formula & symmetry & case & theory & result \\
\hline
intermetallic AlY$_2$Sc & No. 123 & - & DFT-r2SCAN & basal-plane ρλ 17.21 10⁻¹⁶ Ω m²; product of resistivity and electron mean free path along the c direction 15.67 10⁻¹⁶ Ω m² \\
face-centered cubic palladium & - & uniaxial strain ∥ [111]: +0.8% & DFT-r2SCAN & basal-plane ρλ 4.319 10⁻¹⁶ Ω m²; product of resistivity and electron mean free path along the c direction 4.793 10⁻¹⁶ Ω m²; total energy per atom referenced to zero strain 0.471 meV atom⁻¹; uniaxial tensile stress (negative in compression) 1.307 GPa \\
intermetallic Mg$_2$ZrLi & No. 123 & constrained to the Mg$_2$ZrCu lattice & DFT-r2SCAN & basal-plane ρλ 7.992 10⁻¹⁶ Ω m²; product of resistivity and electron mean free path along the c direction 16.32 10⁻¹⁶ Ω m² \\
intermetallic LaAgIn$_3$ & No. 107 & - & DFT-PBEsol & basal-plane ρλ 23.95 10⁻¹⁶ Ω m²; product of resistivity and electron mean free path along the c direction 75.50 10⁻¹⁶ Ω m²; ν$_H$ 0.311; longitudinal wave speed c$_L$ in a polycrystal 3.684 km/s; polycrystalline transverse sound velocity 1.931 km/s; elastic-constant Debye temperature T$_D$ 220.5 K \\
intermetallic TaPt$_2$Ag & No. 123 & constrained to the HfPt$_2$Ag lattice & DFT-r2SCAN & basal-plane ρλ 11.60 10⁻¹⁶ Ω m²; product of resistivity and electron mean free path along the c direction 12.15 10⁻¹⁶ Ω m² \\
Au2AgGa & P4/mmm & - & DFT-r2SCAN & basal-plane ρλ 8.149 10⁻¹⁶ Ω m²; product of resistivity and electron mean free path along the c direction 9.675 10⁻¹⁶ Ω m² \\
zinc zirconium nitride ZnZr$_2$N & No. 166 & - & DFT-r2SCAN & basal-plane ρλ 13.94 10⁻¹⁶ Ω m²; product of resistivity and electron mean free path along the c direction 21.08 10⁻¹⁶ Ω m² \\
NbNiSi & I4/mmm & - & DFT-PBEsol & basal-plane ρλ 18.28 10⁻¹⁶ Ω m²; product of resistivity and electron mean free path along the c direction 10.98 10⁻¹⁶ Ω m²; ν$_H$ 0.261; longitudinal wave speed c$_L$ in a polycrystal 7.171 km/s; polycrystalline transverse sound velocity 4.077 km/s; elastic-constant Debye temperature T$_D$ 569.4 K \\
tungsten phosphide & No. 109 & - & DFT-r2SCAN & basal-plane ρλ 11.12 10⁻¹⁶ Ω m²; product of resistivity and electron mean free path along the c direction 9.383 10⁻¹⁶ Ω m² \\
Y2GaTe & R-3m & on the lattice of La2GaTe & DFT-r2SCAN & basal-plane ρλ 18.94 10⁻¹⁶ Ω m²; product of resistivity and electron mean free path along the c direction 148.4 10⁻¹⁶ Ω m² \\
intermetallic TaAu$_3$ & No. 123 & - & DFT-r2SCAN & basal-plane ρλ 7.729 10⁻¹⁶ Ω m²; product of resistivity and electron mean free path along the c direction 13.74 10⁻¹⁶ Ω m² \\
intermetallic AuCu$_2$Zn & No. 119 & - & DFT-r2SCAN & basal-plane ρλ 8.176 10⁻¹⁶ Ω m²; product of resistivity and electron mean free path along the c direction 7.107 10⁻¹⁶ Ω m² \\
intermetallic AuPd$_3$ & No. 139 & - & DFT-PBEsol & basal-plane ρλ 7.279 10⁻¹⁶ Ω m²; product of resistivity and electron mean free path along the c direction 7.691 10⁻¹⁶ Ω m² \\
TiRh2NiB & P4/mmm & - & DFT-PBEsol & basal-plane ρλ 10.37 10⁻¹⁶ Ω m²; product of resistivity and electron mean free path along the c direction 9.486 10⁻¹⁶ Ω m² \\
BaCd2Sb & P4mm & - & DFT-r2SCAN & basal-plane ρλ 27.75 10⁻¹⁶ Ω m²; product of resistivity and electron mean free path along the c direction 28.04 10⁻¹⁶ Ω m² \\
Sc$_2$TeSe & No. 187 & uniaxial strain ∥ [0001]: +1.5% & DFT-PBEsol & basal-plane ρλ 21.54 10⁻¹⁶ Ω m²; product of resistivity and electron mean free path along the c direction 15.42 10⁻¹⁶ Ω m²; total energy per atom referenced to zero strain 1.483 meV atom⁻¹; uniaxial tensile stress (negative in compression) 1.163 GPa \\